DFT results

[r2SCAN+rVV10] hydroxylated α-cristobalite SiO2(101) (single silanols, 4.9 OH/nm²), band of the umbrella of CH3 bonded to C (one mode per cell) at the reacting site after the step O-SiMe3* + ZnEt2 → O-ZnEt* + SiMe3Et (earlier: SiMe3(NMe2) binds at O-H and loses NMe2 as HNMe2), supercell cross-section 1.6 nm² (remark: not checked against measurements; the product may have lower forms): infrared intensity (per cell, field normal to the surface) = 0.4 km/mol
[rev-vdW-DF2] clean Si(111)-2×2 with adatoms, band of the symmetric Ge-H stretch of GeH3 bonded to Si (2 modes per cell) at the reacting site after the step Ge2H6(g) → GeH3* + GeH3* (at an adatom and the nearest rest atom (bare Si and bare Si)), 1.5 nm² cell (remark: not checked against measurements; the product may have lower forms): infrared intensity (per cell, field normal to the surface) = 82 km/mol
[r2SCAN+rVV10] Ru(0001) with no preadsorbed species, band of the C-C stretch of CH bonded to two C and Ru (mixed with the C-C stretch of CH bonded to two C; the lower in wavenumber of 2 such; one mode per cell) at the reacting site before the step C5H5* + H* → CpH (earlier: CpH dissociates at a bond to H), supercell cross-section 1.0 nm² (remark: not checked against measurements): infrared intensity (per cell, field normal to the surface) = 2.0 km/mol
[DFT (PBEsol)] β-Si3N4(10-10) with 4.5 NH2 and 4.5 NH per nm², band of the scissor of NH2 bonded to Si (6 modes per cell) at the reacting site before the step N-H* + HfCl4 → N-HfCl3* + HCl, 1.3 nm² cell (remark: not checked against measurements): infrared intensity (per cell, field normal to the surface) = 110 km/mol
[DFT (PBEsol)] hydroxylated monoclinic HfO2(-111), with 2.3 terminal OH and 2.3 bridging OH per nm², band of the bend of OH bonded to two Hf (the lower in wavenumber of 2 such; one mode per cell) at the reacting site before the step O-H* + Ru(EtCp)(dmpd) → O-Ru(EtCp)* + Hdmpd (dmpd = 2,4-dimethylpentadienyl), 1.3 nm² cell (remark: not checked against measurements): infrared intensity (per cell, field normal to the surface) = 25 km/mol
[rev-vdW-DF2] Mo(110) with no preadsorbed species, band of the Ti-Cl stretch of Cl bonded to Mo and Ti (one mode per cell) at the reacting site after the step TiCl3* → TiCl2* + Cl* (earlier: TiCl4 dissociates at its bond to Cl), supercell cross-section 1.1 nm² (remark: not checked against measurements; the product may have lower forms): infrared intensity (per cell, field normal to the surface) = 1.7 km/mol
[DFT (PBEsol)] amorphous InGaZnO4 with 6.9 OH/nm², band of the antisymmetric deformation of CH3 bonded to C (mixed with the scissor of CH2 bonded to C and N; 4 modes per cell) at the reacting site before the step O-H* + O-SiH2(NEt2)* → (O)2SiH2* + HNEt2 (earlier: SiH2(NEt2)2 binds at O-H and loses NEt2 as HNEt2), supercell cross-section 1.2 nm² (remark: not checked against measurements; one small patch, and a learned potential made the glass; rough, from few k-points): infrared intensity (per cell, summed over both in-plane directions) = 18 km/mol